{"formula": "Nb₃ScYC₄", "sg": "Cm", "case": "-2.4% biaxial strain in the (001) plane", "xc": "DFT (r2SCAN)", "calculated band gap [eV]": 0.00}
{"formula": "MgCdSeTe", "sg": "P3m1", "xc": "hybrid DFT (HSE06)", "calculated band gap [eV]": 1.79}